Q: What does LAK on r2SCAN geometries give for an O atom (bonded to 3 In and 1 Ga; 2.95 Å from the defect) at interstitial H (charge +1; as a hydroxyl; nearest metals Ga at 2.5 Å, Zn at 2.5 Å, Zn at 2.7 Å, Ga at 2.8 Å and Ga at 3.0 Å) in amorphous InGaZnO4 (remark: such values missed their lab check; a learned potential made the glass; includes a lasting rearrangement of the glass)?
A: The ¹⁷O quadrupolar coupling constant C_Q is -2.16 MHz.

Q: What does rev-vdW-DF2//r2SCAN+rVV10 give for tetrakis(dimethylamido)hafnium adsorbed on a full inhibitor layer of acetylacetone (enol) (bound by Hacac → C5H7O2* + ½ H2; 3.3 per nm²), less one molecule per cell, on clean Mo(110) (1.54 nm² of surface per supercell) (remark: not checked against measurements)?
A: The non-dissociative adsorption energy (negative if bound) is -0.66 eV.

Q: What does r2SCAN+rVV10 give for a C atom (in CH3Al; bonded to 3 H and Al) of reacted AlHMe2 (split into CH3Al (on Ir and O), H (on Ir) and CH3 (on O)) on (2×2) phase of fcc-site O on Ir(111) at 1/4 ML coverage (surface coverage 0.98 nm⁻²) (remark: other products may be lower)?
A: The d(C–H) is 1.09 Å, the d(C–Al) is 1.94 Å and the height along the surface normal, measured from the adsorbate-free slab's topmost heavy atom is 2.6 Å.

Task: estimate the LDA result for wurtzite AlN in which Si replaces 8.33% of the cations and C replaces 8.33% of the anions (fully relaxed, single Al44Si4C4N44 SQS, single domain) (remark: not checked against measurements).
Answer: C11 399 GPa, C12 142 GPa, C13 111 GPa, C33 369 GPa and C44 117 GPa

Q: What does PBE0-D3(BJ) on r2SCAN+rVV10 geometries give for the reaction Si-H + H2S → Si-SH + H2 of one molecule with one Si-H bond in SiN:H (amorphous, H content 20 at.%, model Si44N62H26) (site-averaged over 3 representative bonds) (remark: barely checked against measurements; the glass is a bond-switching model; probably about 0.2 eV too low, to judge by coupled cluster on molecules)?
A: The saddle-point energy (isolated molecule + pristine glass taken as zero) is 1.77 eV.

Task: estimate the PBEsol ΔSCF on r2SCAN+rVV10 geometries result for a Si atom (bonded to 3 C and N) of intact adsorbed trimethyl(pyrrolidino)silane on SiO2 (amorphous, dried, strained and exposed Si, free OH: 1.4/nm²) (surface coverage 0.69 nm⁻²) (remark: not checked against measurements; one small patch, and a learned potential made the glass; the surface is metastable, as it has a lower form).
Answer: core-level Si 2p3/2 binding-energy shift (relative to Si bonded to N and 3 C in gaseous SiMe3(NC4H8)) 1.47 eV

Task: estimate the r2SCAN+rVV10 result for the reaction SnCl4(g) → SnCl3* + Cl* (dissociative adsorption; the two halves go to the two atoms of one dimer) at whichever two nearby dimer atoms give the lowest path (bare Si and bare Si) on clean Si(001)-2×1 (2.36 nm² cell).
Answer: zero-point energy correction to the reaction energy from the separated reactants to the product 0.04 eV

Task: estimate the r2SCAN + T-matrix and Boltzmann transport result for a W atom occupying a C lattice site in zinc-blende SiC (+2 charge state, W displaced from the lattice site on relaxation, without phonon–carrier scattering) (remark: this method missed its lab check on dopants that give free carriers; the defect's scattering is probably a little low; may not be converged in the phonon mesh).
Answer: 300 K lattice thermal conductivity at a defect density of 1E17 cm-3 498 W/(m K), κ_lat(300 K) at a defect concentration of 1×10¹⁸ cm⁻³ 458 W/(m K), 300 K lattice thermal conductivity at a defect density of 1E19 cm-3 328 W/(m K) and κ_L at 300 K with 1 × 10²⁰ defects/cm³ 131 W/(m K)

Task: estimate the r2SCAN+rVV10//rev-vdW-DF2 result for the reaction Co(tmeda)Cl2(g) + H2(g) → Co(s) + tmeda(g) + 2 HCl(g) (tmeda: tetramethylethylenediamine) (remark: this method missed its lab check, putting depositions too far uphill).
Answer: reaction energy (electronic) 1.48 eV, reaction free energy at 200 °C with each gas at 1 bar 0.70 eV, reaction free energy at 300 °C with each gas at 1 bar 0.55 eV and reaction free energy at 400 °C with each gas at 1 bar 0.41 eV

Q: What does ωB97M-V//ωB97X-D3(BJ) give for the gas-phase dissociation PCl2(OiPr)⁺ → PCl2 + OiPr⁺ (rearranged) (remark: not checked against measurements)?
A: The energy of dissociation at 0 K is 0.31 eV.

Task: estimate the r2SCAN + Kubo-Greenwood on PBEsol geometries result for random substitution of carbon by chlorine in WC (space group P-6m2) (12% of C sites, equivalent to 5.9 per 100 total lattice sites, no thermal vibrations, isotropic average) (remark: not checked against measurements; over 15% unsure, as the sampled cells differ).
Answer: ρ_res 97.2 uOhm cm and ρ_res/c (c = defect concentration) 17 μΩ cm per % of sites

Q: What does rev-vdW-DF2 give for the surface step TiF4* + SiI3* → TiF3* + SiFI3* on the silicon-terminated (111) face of C54 TiSi2 (remark: this method puts whole depositions too far uphill)?
A: The reaction energy for separately adsorbed reactants and products is 0.55 eV.

Task: estimate the GGA-PBEsol result for wurtzite GaN with Nd on 8.33% of the cation sites (stress-free, one quasi-random Ga44Nd4N48 cell) (remark: the same calculation in r2SCAN+rVV10 missed its lab check).
Answer: optical dielectric constant normal to the c-axis 6.27 and ε_∞ parallel to c 6.43

Task: estimate the HSE06 on r2SCAN geometries result for an O atom (bonded to 4 In; 2.90 Å from the defect) at an O vacancy holding two H (charge 0; as two H on metals; the missing O was bonded to 3 In; nearest metals In at 1.9 Å, In at 2.1 Å, In at 2.1 Å, In at 3.7 Å and In at 3.7 Å) in amorphous In-Ga mixed oxide with a molar In-to-Ga ratio of 3:1 (remark: such values missed their lab check; a learned potential made the glass).
Answer: ¹⁷O quadrupolar coupling constant C_Q 4.49 MHz

Task: estimate the GGA-PBEsol result for the asymmetric 85° grain boundary (3 2 -5)/(-2 1 -13) in D023 Al3Zr (remark: not checked against measurements).
Answer: grain-boundary energy γ_GB 1.23 J m⁻²

Task: estimate the optB88-vdW//r2SCAN+rVV10 result for the reaction [C2H3O2]* + HfCp(OMe)3 → OMe* + [C2H3O2]Hf(C5H5)(OMe)2* (HfCp(OMe)3 = (cyclopentadienyl)trimethoxohafnium) at a full inhibitor layer of acetic acid (bound by AcOH → C2H3O2* + ½ H2; 7.6 per nm²), less one molecule per cell, on clean Ru(0001) (1.57 nm² of surface per supercell) (remark: not checked against measurements; from a constrained structure, not a true saddle).
Answer: ΔE_TS (vs. separated reactants) 0.11 eV and energy barrier with respect to the adsorbed state 1.07 eV

Task: estimate the RPBE on r2SCAN geometries result for Ti-site Si in amorphous Ti42C17N41 (arithmetic mean over sites) (remark: not checked against measurements; a learned potential made the glass; some hops end in hardly any well; some hops differ from the host atom's; sites were chosen for an easy hop of the host's atom).
Answer: relative activation energy for vacancy hopping vs Ti (barrier difference less binding) -0.41 eV

Task: estimate the RPBE+D4 result for interstitial O at the coincidence interface of Al-terminated θ-CuAl2(001) with two sheets of graphene (area per solute 1.08 nm², commensurate at 3:20 surface cells, twist angle of 15°, in-plane strains of 3.5% and -0.4% in the graphene) (remark: not checked against measurements; an idealized interface, with no sites tried inside the graphene).
Answer: lowest segregation energy relative to an interstitial site in bulk CuAl2 (negative = favored) -0.64 eV

Q: What does r2SCAN+rVV10//rev-vdW-DF2 give for Ni/Si-terminated NiSi(111) with adsorbed CH3CH(CH3)NCHCH3 (remark: the same calculation in rev-vdW-DF2 missed its lab check on binding energies)?
A: The adsorption Gibbs free energy ΔG_ads(T, p) at T = 200 °C and p = 10 Pa, harmonic approximation is -0.96 eV, the adsorption Gibbs free energy ΔG_ads(T, p) at T = 300 °C and p = 10 Pa, harmonic approximation is -0.66 eV and the adsorption Gibbs free energy ΔG_ads(T, p) at T = 400 °C and p = 10 Pa, harmonic approximation is -0.36 eV.

Q: What does PBEsol ΔSCF on r2SCAN+rVV10 geometries give for a surface Cu atom (bonded to 9 Cu, and to Br of the adsorbate; level with the adsorbate-free surface's top heavy atom; one of 6 alike) beside reacted Br2 (split into 2 × Br (on Cu)) on clean Cu(111) (surface coverage 1.14 nm⁻²) (remark: other products may be lower)?
A: The Cu 2p3/2 BE (vs. E_F, one-point calibration to experiment) is 932.62 eV and the Cu 2p3/2 binding energy shift relative to the substrate peak is -0.19 eV.

Task: estimate the PBEsol on HSE06 geometries result for the O vacancy adjacent to an interstitial H atom in zircon-type HfSiO4 (charge -2, spin 1/2, about C1 symmetry, nucleus: Si with 3 O at 1.70 to 1.72 Å, 2.7 Å from the atom with the most spin) (remark: the isotropic part lacks core polarization).
Answer: isotropic hyperfine constant a(²⁹Si) 21.9 MHz and ²⁹Si anisotropic HFCC A_aniso (A∥ = A_iso + 2A_aniso) -6.56 MHz

Task: estimate the RPBE result for sulfur substituted for nickel at the coincidence-site-lattice (CSL) interface of NiAl(110) and Ru(0001) (solute coverage 1 atom per 0.93 nm², 8:15 coincidence cell, 30° rotation, Ru strained -0.2% and -2.2%) (remark: the same calculation in r2SCAN missed its lab check; an idealized interface, with no sites tried inside the Ru; the conductor would break within itself first).
Answer: Rice-Wang change in work of separation per solute atom, solute on the NiAl fracture surface (negative if embrittling) -1.33 eV

Task: estimate the LAK on r2SCAN geometries result for an O atom (neighbours Ga at 1.82 Å (which has 3 O), Zn at 1.88 Å (4 O), Zn at 1.93 Å (4 O); 3.35 Å from the defect) at an O vacancy (charge +1; the missing O was bonded to 2 Ga and 1 Zn; nearest metals Ga at 1.8 Å, Zn at 2.1 Å, Ga at 2.6 Å, Zn at 3.2 Å and Ga at 3.5 Å) in amorphous Ga-Zn mixed oxide with a molar Ga-to-Zn ratio of 1:1 (remark: a learned potential made the glass; this form is never the stable one in HSE06).
Answer: l = 0 component of the spin population in the atom's PAW augmentation sphere 0.006 electrons and p spin population ρ_p inside the atom's PAW sphere 0.061 electrons

Task: estimate the r²SCAN result for a N atom occupying an O lattice site adjacent to an interstitial H atom in anatase TiO2 (charge 0, atom: Ti with 5 O at 1.89 to 2.01 Å, 1 N at 2.00 Å and 1 H at 2.38 Å, 2.0 Å from the defect).
Answer: net Bader charge on Ti in the ground state 2.29 e and Ti Bader charge variation ΔQ with respect to the perfect lattice -0.04 e